MoO2Br2 adsorbed on a full inhibitor layer of (dimethylamino)trimethylsilane (bound by SiMe3(NMe2) + H* → SiC3H9* + C2H7N; 2.8 per nm²), less one molecule per cell, on amorphous SiO2 surface with an OH density of 4.1 nm⁻² (1.45 nm² of surface per supercell) was studied in ωB97M-V//r2SCAN+rVV10 (remark: not checked against measurements; one patch of a glass that a learned potential made; the slab has a lower form), where its energy of molecular adsorption, with negative values meaning bound equals -0.57 eV.